Simulation summary

[r2SCAN] Sc2Mg3Co3 in P-3m1 (remark: the magnetic order is undecided): net magnetic moment = 0.41 μB/atom
[r2SCAN+U] Cu2FeSc2RhO7 in R3m: net magnetic moment = 0.00 μB/atom